First-principles data

Task: estimate the HSE06 result for InGa$_{2}$TiBr$_{6}$ (#2).
Answer: maximum magnitude of the atomic-sphere moment μ(Ti) 0.86 μB

Q: What does r2SCAN+rVV10 give for C$_{7}$H$_{5}$N$_{4}$Tl (#15)?
A: The hole mass parallel to the c-axis is 0.89 m₀ and the hole effective mass along b is 4.9 m₀.

Q: What does r2SCAN+rVV10 give for ReO2F3 (P21/c)?
A: The stiffness matrix element C$_{44}$ is 22.6 GPa, the stiffness matrix element C$_{55}$ is 18.5 GPa, the stiffness matrix element C$_{66}$ is 14.9 GPa, the stiffness matrix element C$_{15}$ is 2.6 GPa, the stiffness matrix element C$_{25}$ is -2.0 GPa and the stiffness matrix element C$_{35}$ is 3.2 GPa.

Task: estimate the r2SCAN+U result for NiRhCm$_{2}$O$_{6}$ (#14).
Answer: maximum ρλ over the transport axes 67.2 ×10⁻¹⁶ Ω m² and transport spin polarization 100 %

Task: estimate the r2SCAN+rVV10 shifted to the HSE06 gap result for C$_{6}$H$_{2}$NF$_{5}$ (#9).
Answer: refractive index (589 nm, nearly ⊥ ab plane) 1.44, index of refraction at 4° to the a-axis for a wavelength of 589 nm 1.82 and refractive index n$_{b}$ at 589 nm 1.91

Task: estimate the r2SCAN+rVV10 result for Cs$_{2}$K$_{2}$CdAs$_{2}$ (#166).
Answer: per-atom electron population of the occupied Cs(5p) states 6.0, occupied Cs 5p band center relative to the valence band maximum -9.37 eV, per-atom electron population of the occupied K(3p) states 6.0, occupied K 3p band center relative to the valence band maximum -14.77 eV, per-atom electron population of the occupied Cd(4d) states 9.9 and occupied Cd 4d band center relative to the valence band maximum -8.49 eV

Task: estimate the r²SCAN result for CaPdPt (#74).
Answer: real part ε$_{1}$ of the complex permittivity for 633 nm light -9.4 and imaginary part of the dielectric function at 633 nm 15

Task: estimate the r2SCAN shifted to the HSE06 gap result for Bi$_{3}$ScMo$_{2}$O$_{12}$ (#15).
Answer: threshold energy for direct absorption of 1 per micrometer 3.91 eV, computed optical absorption onset relative to E$_{g}$ 0.04 eV, threshold energy for direct absorption of 10 per micrometer 3.98 eV, α at 589 nm (direct transitions only) 0.00 per μm and ideal solar cell efficiency η (thickness L = 0.5 μm, direct absorption) 0.1 %

Q: What does r2SCAN+U shifted to the HSE06 gap give for ZnVAs$_{2}$O$_{7}$ (#14)?
A: The threshold energy for direct absorption of 1 per micrometer is 3.68 eV, the computed optical absorption onset relative to E$_{g}$ is 0.09 eV, the threshold energy for direct absorption of 10 per micrometer is 5.15 eV, the α at 589 nm (direct transitions only) is 0.00 per μm and the ideal solar cell efficiency η (thickness L = 0.5 μm, direct absorption) is 0.6 %.

Q: What does r2SCAN+U give for Mn$_{2}$VF$_{8}$ (#121)?
A: The first-neighbor distance r(V–F) is 1.87 Å and the first-neighbor distance r(Mn–F) is 2.05 Å.

Task: estimate the r2SCAN shifted to the HSE06 gap + SOC result for CdBeTe$_{2}$ (#33).
Answer: computed optical absorption onset relative to E$_{g}$ 0.23 eV, threshold energy for direct absorption of 10 per micrometer 3.39 eV, α at 589 nm (direct transitions only) 0.00 per μm and ideal solar cell efficiency η (thickness L = 0.5 μm, direct absorption) 9.5 %

Q: What does r²SCAN give for Zr$_{2}$RuGa$_{8}$ (#123)?
A: The imaginary part of the interband dielectric function at 0.5 eV is 47, the imaginary part of the interband dielectric function at 0.75 eV is 31, the imaginary part of the interband dielectric function at 1 eV is 37, the imaginary part of the interband dielectric function at 1.25 eV is 30, the imaginary part of the interband dielectric function at 1.5 eV is 23 and the imaginary part of the interband dielectric function at 2 eV is 19.

Task: estimate the HSE06 result for Ca$_{2}$MgPtO$_{6}$ (#12).
Answer: maximum magnitude of the atomic-sphere moment μ(Pt) 0.65 μB and maximum magnitude of the atomic-sphere moment μ(O) 0.21 μB

Q: What does r2SCAN+rVV10 give for C$_{20}$H$_{12}$Cd$_{3}$N$_{14}$S$_{6}$ (#2)?
A: The E$_{form}$ is 0.1 eV/atom.

Q: What does r²SCAN give for RhCu (#59)?
A: The ⟨V$_{Bader}$⟩(Rh) is 14.6 Å³ and the ⟨V$_{Bader}$⟩(Cu) is 11.1 Å³.

Q: What does r²SCAN give for Na2PdIrF8 (P-1)?
A: The E$_{form}$ is -2.1 eV/atom.

Task: estimate the HSE06 result for LiMn$_{2}$O$_{4}$ (#12).
Answer: maximum magnitude of the atomic-sphere moment μ(Mn) 3.35 μB

Q: What does r2SCAN+rVV10 give for Cs$_{2}$ZnP$_{2}$Se$_{6}$ (#2)?
A: The Zn-site V$_{zz}$ is 2.37 ×10²¹ V/m², the η of the EFG at Zn is 0.27, the magnitude of the Zn quadrupole coupling constant is 7.00 MHz and the highest pure quadrupole resonance frequency of zinc is 2.07 MHz.

Task: estimate the r²SCAN result for LaSc2Fe (P4/mmm).
Answer: absorption cross section per particle volume (C$_{abs}$/V) for a small sphere immersed in water, 400 to 700 nm 19 μm²/μm³ and absorption cross section per particle volume (C$_{abs}$/V) for a small sphere immersed in water, 700 to 1350 nm 5.0 μm²/μm³

Q: What does r²SCAN give for Co$_{2}$FeSe$_{4}$ (#8)?
A: The Co 3d partial density of states at the Fermi level per eV per Co atom is 0.41, the Fe 3d partial density of states at the Fermi level per eV per Fe atom is 0.43 and the Se 4p partial density of states at the Fermi level per eV per Se atom is 0.28.

Q: What does r²SCAN give for La4MgSn12 (Im-3m)?
A: The imaginary part of the interband dielectric function at 3 eV is 13 and the imaginary part of the interband dielectric function at 5 eV is 7.0.

Q: What does r²SCAN give for Na$_{3}$Ca$_{2}$SbO$_{6}$ (#70)?
A: The magnitude of the Sb quadrupole coupling constant is 24.9 MHz and the highest pure quadrupole resonance frequency of antimony is 7.34 MHz.

Task: estimate the r²SCAN result for La2W2O9 (P-1).
Answer: CBM effective mass 5.00 m₀

Task: estimate the r²SCAN result for Ag$_{2}$P$_{2}$O$_{7}$ (#12).
Answer: electron effective mass along b 4.4 m₀, conduction-band effective mass at 25° from the normal to the (001) plane 6.8 m₀ and electron effective mass at 2° from [10$\bar{1}$] 28 m₀

Task: estimate the r²SCAN result for TiTaV$_{4}$ (#216).
Answer: real part ε$_{1}$ of the complex permittivity for 633 nm light 5.9 and imaginary part of the dielectric function at 633 nm 43

Q: What does r²SCAN give for NiCu$_{2}$ (#62)?
A: The spectral width of the hyperbolic regime is 0.00 eV and the absorptive part ε$_{2}$ of the interband dielectric function averaged from 800 to 2500 nm is 53.

Task: estimate the r²SCAN result for Ti2NbCu2Zn5 (P4/mbm).
Answer: imaginary part of the interband dielectric function at 0.5 eV 47, imaginary part of the interband dielectric function at 0.75 eV 47, imaginary part of the interband dielectric function at 1 eV 44, imaginary part of the interband dielectric function at 1.25 eV 37, imaginary part of the interband dielectric function at 1.5 eV 30 and imaginary part of the interband dielectric function at 2 eV 25

Q: What does r2SCAN+rVV10 give for Pr10C4Br15 (P-1)?
A: The stiffness matrix element C$_{24}$ is 3.5 GPa, the stiffness matrix element C$_{25}$ is 0.8 GPa, the stiffness matrix element C$_{26}$ is 0.2 GPa, the stiffness matrix element C$_{34}$ is 2.7 GPa, the stiffness matrix element C$_{35}$ is 1.5 GPa and the stiffness matrix element C$_{36}$ is -4.6 GPa.

Q: What does r2SCAN+rVV10 give for Y2AgAuSe4 (P-6m2)?
A: The computed lowest direct bandgap is 1.73 eV and the computed band gap with SOC is 1.54 eV.

Q: What does r²SCAN give for Sr3MnN3 (Cmcm)?
A: The m$_{e}$* along a is 0.68 m₀, the electron effective mass along b is 1.1 m₀ and the electron mass parallel to the c-axis is 1.8 m₀.

Task: estimate the r2SCAN+rVV10 shifted to the HSE06 gap result for ZrHSCl (#160).
Answer: refractive index for 589 nm light polarised normal to the c axis 2.84 and refractive index along the c axis at 589 nm 2.45

Task: estimate the r²SCAN result for ordered In$_{1.5}$Ga$_{1.5}$Sn$_{4}$ (#71).
Answer: DOS at E$_{F}$ with SOC 0.49 per eV per atom